Calculated properties

We ran transition-state theory on optB88-vdW//r2SCAN+rVV10 (no better than guessing on published processes) on the initial uptake of bis(ethylcyclopentadienyl)ruthenium after the inhibitor aniline (100 Pa; a full layer wherever it stays) on clean Ru(0001) vs. amorphous Ta₂O₅ with 4.7 OH/nm² (precursor pressure at the surface 10 Pa) (remark: r2SCAN+rVV10 missed its lab check on sticking probabilities; first steps on ideal surfaces, not a film's selectivity; one patch of a glass that a learned potential made; the slab has a lower form; this approach missed its lab check on selectivity; uptake on Ru(0001) may be too high; uptake on Ta2O5 is rough) and found that its log10[uptake rate on Ru(0001) / uptake rate on Ta₂O₅] at 250 °C is 33.4 and its log10[uptake rate on Ru(0001) / uptake rate on Ta₂O₅] at 350 °C is 29.0.

When a free-standing 1.15 nm diameter [110] nanowire of Cu [Fm-3m] (23 atoms per repeat) is calculated with r2SCAN, the N_broken/N_bulk for bonds no longer than 3.03 Å in the ideal cut is 20 % and the proportion of under-coordinated atoms in the unrelaxed, as-cut geometry is 61 %.

When a Si dopant on a N site in w-aluminum nitride (direction-averaged, defect charge -1, carrier-phonon scattering not included) is calculated with HSE06 (partly with r2SCAN force constants) + T-matrix and Boltzmann transport (remark: the same calculation in r2SCAN missed its lab check on dopants that give free carriers; the defect's scattering is probably a little low; the change in the bonds probably reaches beyond the atoms calculated), the 300 K lattice thermal conductivity at a defect density of 1E17 cm-3 is 339 W/(m K), the lattice thermal conductivity at 300 K for a defect concentration of 1 × 10¹⁸ cm⁻³ is 330 W/(m K), the phonon thermal conductivity at 300 K and a defect density of 1 × 10¹⁹ cm⁻³ is 272 W/(m K), the κph (T = 300 K, N_def = 1 × 10²⁰ cm⁻³) is 143 W/(m K) and the κL at 300 K with 1 × 10²¹ defects/cm³ is 49.8 W/(m K).

We ran DD-PBE0 on HSE06 geometries on Sc on Si's site in α-quartz SiO2 [P3221] (charge +1, spin 1, about C1 symmetry, nucleus: O with 1 Si at 1.66 Å, with the most spin) (remark: a lower, rearranged state exists) and found that its ¹⁷O hyperfine coupling (Axx + Ayy + Azz)/3 is -29.4 MHz, its ¹⁷O anisotropic hfi parameter (A∥ − a)/2 is -68.4 MHz, its quadrupolar coupling constant χ of oxygen-17 is -15.7 MHz and its net spin within the atom's Voronoi cell is 0.960 electrons.